Calculated properties

1T-VSe2, -2% uniaxial strain along [0001] by MGGAC -> calculated band gap 0.00 eV